Simulation summary

Ni2TiY in P4/mmm | r²SCAN | worst-axis ρ0λ: 26.9 ×10⁻¹⁶ Ω m²
In8GaSn6 in R-3 | r²SCAN | per-atom electron population of the occupied Ga(4p) states: 1.9 | normalized first moment of the occupied Ga 4p projected density of states about EF: -4.68 eV | per-atom electron population of the occupied Sn(5s) states: 1.6 | normalized first moment of the occupied Sn 5s projected density of states about EF: -6.55 eV | per-atom electron population of the occupied Sn(5p) states: 2.3 | normalized first moment of the occupied Sn 5p projected density of states about EF: -3.01 eV
YPbIO6 in P-31c | r2SCAN shifted to the HSE06 gap | refractive index extrapolated to infinite wavelength: 1.98 | high-frequency relative permittivity: 3.92 | refractive index n (λ = 589 nm): 2.03 | zero-frequency electronic birefringence Δn(0): 0.053 | optical anisotropy Δn (589 nm): 0.052 | νd: 24
PuPa2S6 in C2/m | r2SCAN+rVV10 | site-projected magnetic moment of Pa: 0.48 μB | site-projected magnetic moment of Pu: 4.69 μB
Cu2Si in Immm | r²SCAN | shear elastic modulus: 51.1 GPa | Young's modulus (Y): 138 GPa | Poisson's ratio: 0.35 | ρ_calc: 7.20 g/cm^3 | modulus of hydrostatic compression: 147 GPa | universal anisotropy factor AU: 1.3
AlBiSrS4 in P21/m | r2SCAN+SOC | spin splitting of the valence band: 0.00 meV | VB spin-splitting coefficient α: 0.00 eV Å | conduction-band spin splitting Δc: 0.00 meV | spin-splitting coefficient α for conduction electrons: 0.00 eV Å
ZnMgCs2P2 in Ibam | r2SCAN+rVV10 | per-atom electron population of the occupied Cs(5p) states: 5.9 | DOS-weighted average of E − E_VBM over occupied Cs 5p states: -9.61 eV | per-atom electron population of the occupied Zn(3d) states: 10 | DOS-weighted average of E − E_VBM over occupied Zn 3d states: -6.52 eV | per-atom electron population of the occupied P(3p) states: 4.9 | DOS-weighted average of E − E_VBM over occupied P 3p states: -1.66 eV
AgPt3Sr2Ge4 in P-4m2 | r²SCAN | interband imaginary permittivity ε″ at 0.5 eV: 66 | interband imaginary permittivity ε″ at 0.75 eV: 50 | interband imaginary permittivity ε″ at 1 eV: 35 | interband imaginary permittivity ε″ at 1.25 eV: 22 | interband imaginary permittivity ε″ at 1.5 eV: 19 | interband imaginary permittivity ε″ at 2 eV: 12
MnCu2SiSe4 in Pmn21 | r²SCAN | shear elastic modulus: 24.9 GPa | Young's modulus (Y): 66.4 GPa | Poisson's ratio: 0.33 | ρ_calc: 5.03 g/cm^3 | modulus of hydrostatic compression: 66.7 GPa | universal anisotropy factor AU: 0.20
Ga4Ir2RhSr in R-3m | r²SCAN | Sr-4d N(EF) per eV per Sr atom: 0.68 | Rh-4d N(EF) per eV per Rh atom: 0.48 | Ir-5d N(EF) per eV per Ir atom: 0.52 | Ga-4s N(EF) per eV per Ga atom: 0.033 | Ga-4p N(EF) per eV per Ga atom: 0.21
La2Ge2Bi in Cmmm | r2SCAN+rVV10 | plasma frequency: 3.78 eV | square root of the mean-square Fermi velocity: 6.24 ×10⁵ m/s | ρλ: 23.2 ×10⁻¹⁶ Ω m² | ħω_p,min: 2.72 eV | maximum plasma frequency: 4.21 eV | best-axis ρλ: 16.2 ×10⁻¹⁶ Ω m²
NbY6O12 in R-3 | r²SCAN | calculated smallest direct band-gap energy Eg,dir: 0.70 eV
SnPdGe in F-43m | r²SCAN | average Pd Bader charge: -0.71 e | average Sn Bader charge: 0.62 e | average Ge Bader charge: 0.09 e
Sn3InPt4Y2 in P-4m2 | r²SCAN | optical absorption per unit volume of a small spherical particle in water between 400 and 700 nm: 21 μm²/μm³ | optical absorption per unit volume of a small spherical particle in water between 700 and 1350 nm: 7.6 μm²/μm³
Hf5Zr5Sn6 in Amm2 | r²SCAN | K0: 116 GPa
In3AgBa in I4mm | r²SCAN | K0: 46 GPa